First-principles data

compound; space group; system; theory; remark; result
clean Al(111); -; "F atom (bonded to Al of the surface; one of 2 alike) of reacted hexafluorobutadiene (split into 2 × F (on Al) and C4F4 (on Al)), 0.91 nm⁻² coverage"; r²SCAN ΔSCF on r²SCAN+rVV10 geometries; "not checked against measurements; other products may be lower"; "ΔEB(F 1s) + Φ(adsorbate-free surface), relative to gaseous C4F6 F bonded to C at 1.31 Å -7.09 eV; initial-state part of the F 1s shift (relative to F bonded to C in gaseous C4F6, F-C 1.31 Å, after adding the adsorbate-free surface's work function) -4.30 eV; final-state (screening) part of the F 1s shift (relative to F bonded to C in gaseous C4F6, F-C 1.31 Å, after adding the adsorbate-free surface's work function) -2.79 eV"
monoclinic zirconium oxide; -; complex of a gallium-on-zirconium substitution and fluorine at an interstitial site (Ga_Zr–F_i), charge -2, on the O site with 3 Zr at 2.05 to 2.16 Å, atom: F with 3 Zr at 2.17 to 2.46 Å, 7 O at 2.38 to 2.80 Å and 1 Ga at 2.69 Å, part of the defect; HSE06 ΔSCF on r²SCAN geometries; such values missed their lab check, which had only other elements; F 1s core-level binding energy shift relative to substitutional F on the O site in charge state +1 -1.91 eV
Cl/Si(111) (1 ML, one Cl on each top Si); -; "F atom (bonded to Si of the surface; F-surface Si 1.64 Å) of reacted XeF2 (split into Xe (with no bond to the surface) and 2 × F (on Si)), 0.87 nm⁻² coverage"; HSE06 ΔSCF on r²SCAN+rVV10 geometries; "not checked against measurements; other products may be lower"; F 1s binding energy shift relative to F bonded to Xe in gas-phase XeF2 0.32 eV
Ru(0001) with one hcp-bound O atom per four top-layer Ru atoms (2×2 periodicity); -; "F atom (in C4F5; bonded to C; F-C 1.31 Å) of reacted hexafluorobutadiene (split into F (on Ru) and C4F5 (on O and Ru)), 0.99 nm⁻² coverage"; RPBE ΔSCF on r²SCAN+rVV10 geometries; "not checked against measurements; other products may be lower"; ΔEB(F 1s) + Φ(adsorbate-free surface), relative to gaseous C4F6 F bonded to C at 1.31 Å -2.86 eV
pristine wurtzite ZnO(10-10); -; F atom (bonded to 2 Zn of the surface) of reacted NF3 (split into FN (on O) and 2 × F (on Zn)), 0.75 nm⁻² coverage; HSE06 ΔSCF on r²SCAN+rVV10 geometries; "not checked against measurements; other products may be lower"; F 1s binding energy shift relative to F bonded to N in gas-phase NF3 -5.97 eV
clean Si0.5Ge0.5(100)-p(2×2) with buckled dimers; -; "F atom (in BF2; bonded to B; one of 2 alike) of reacted BF3 (split into BF2 (on Ge) and F (on Si)), 0.82 nm⁻² coverage"; r²SCAN ΔSCF on r²SCAN+rVV10 geometries; "not checked against measurements; one random arrangement of the alloy; other products may be lower"; "F 1s binding energy shift relative to F bonded to B in gas-phase BF3 -2.71 eV; initial-state component of the F 1s binding energy shift with respect to F bound to B in gaseous BF3 -0.12 eV; core-hole screening part of the F 1s CLS relative to F bonded to B in an isolated BF3 molecule -2.59 eV"
fluorinated monoclinic HfO2(001), with 7.6 bridging F per nm²; -; F atom (bonded to Hf of the surface) of reacted ClF3 (split into ClF2 (on O) and F (on Hf)), coverage 0.95 per nm²; PBEsol ΔSCF on r²SCAN+rVV10 geometries; "not checked against measurements; one of several forms of this termination; the surface is metastable, as it has a lower form; other products may be lower"; F 1s binding energy shift with respect to the mean F bonded to Cl in the free ClF3 molecule (3 atoms) -3.24 eV
clean MgO(100); -; "F atom (bonded to C, and to Mg of the surface; F-C 1.52 Å, F-surface Mg 2.08 Å) of intact adsorbed hexafluorobutadiene, 0.71 nm⁻² coverage"; PBEsol ΔSCF on r²SCAN+rVV10 geometries; "not checked against measurements; at best metastable, as a reacted form is lower"; F 1s core-level binding energy shift ΔEB referenced to F in the 1.35 Å F–C bond of the free C4F6 molecule -3.48 eV
Ge(100)-(2×1) with the dangling bond of every dimer atom saturated by one H; -; "F atom (in F2N; bonded to N; one of 2 alike) of reacted NF3 (split into F2N (on Ge) and F (on Ge)), 0.78 nm⁻² coverage"; PBEsol ΔSCF on r²SCAN+rVV10 geometries; "not checked against measurements; other products may be lower; less sure, as electrons probably drifted into a level that the hole pulls down"; F 1s binding energy shift relative to F bonded to N in gas-phase NF3 -4.35 eV
4H-carborundum; P6_3mc; complex of a fluorine-on-carbon substitution and silicon on the carbon site (F_C–Si_C), 4H polytype, charge +3, on the C site with 4 Si at 1.89 Å, atom: F with 2 Si at 1.81 to 1.99 Å, part of the defect; r²SCAN ΔSCF; such values missed their lab check, which had only other elements; "F 1s core-level binding energy shift relative to substitutional F on the C site in charge state +1 1.09 eV; initial-state component of the F 1s XPS chemical shift, referenced to fluorine substituting for carbon in the +1 charge state 1.41 eV; core-hole screening contribution to the F 1s binding-energy shift with respect to substitutional F_C with charge +1 -0.32 eV"
Al2O3 (amorphous, 7.2 surface F per nm²); -; F atom (bonded to C, and to Al of the surface) of intact adsorbed hexafluorobutadiene, 0.90 nm⁻² coverage; PBEsol ΔSCF on r²SCAN+rVV10 geometries; "not checked against measurements; one small patch, and a learned potential made the glass; the surface is metastable, as it has a lower form"; F 1s core-level binding energy shift ΔEB referenced to F in the 1.35 Å F–C bond of the free C4F6 molecule 0.92 eV
bare W(110); -; F atom (bonded to C, and to W of the surface) of intact adsorbed hexafluoroacetylacetone (enol), coverage 0.88 per nm²; PBEsol ΔSCF on r²SCAN+rVV10 geometries; not checked against measurements; core-level F 1s binding-energy shift (relative to F bonded to C in gaseous Hhfac, a mean over 3 such atoms, after adding the adsorbate-free surface's work function) -2.35 eV